Calculated properties

At the optB88-vdW level, LaSn2Ge2 (P-3m1) shows a formation energy from the elements of -0.3 eV atom⁻¹. At the r2SCAN+SOC level, ordered Pd2Si0.75Ge0.25 (I4mm) shows a formation energy from the elements of -0.6 eV atom⁻¹. At the r2SCAN+SOC level, BaMg3La2 (P4/mmm) shows a formation energy from the elements of -0.1 eV atom⁻¹. At the RPA@r2SCAN level, Ir2CuTa (Fm-3m) shows a formation energy from the elements of -0.4 eV atom⁻¹. At the LAK level, Pb6HgSTe6 (R3m) (remark: doubtful: it includes the strain energy of another functional's geometry) shows a formation energy from the elements of -0.4 eV atom⁻¹. According to rMS-RPBEl, TaWSe3S (Pm) (remark: doubtful: it includes the strain energy of another functional's geometry) has a formation energy from the elements of -0.6 eV atom⁻¹. According to hybrid DFT (HSE06), Fe4Al3GaGe4 (I4mm) has a formation energy from the elements of 0.2 eV atom⁻¹. At the hybrid DFT (HSE06) level, TiNi2Al3 (P4/mmm) (remark: doubtful: it includes the strain energy of another functional's geometry) shows a formation energy from the elements of -0.7 eV atom⁻¹. At the MACE-MPA-0 (machine-learned potential) level, CaZnCu (P4/nmm) shows a formation energy from the elements of -0.2 eV atom⁻¹. According to DFT (LDA), AgAl2O3I (Cm) (remark: doubtful: it includes the strain energy of another functional's geometry) has a formation energy from the elements of -2.1 eV atom⁻¹. According to hybrid DFT (HSE06), ordered Zr1.5Ti0.5N (Amm2) (remark: doubtful: it includes the strain energy of another functional's geometry) has a formation energy from the elements of -1.3 eV atom⁻¹. According to DFT-PBEsol, Ba2Ag2Cd2S5 (C2/m) has a formation energy from the elements of -1.1 eV atom⁻¹.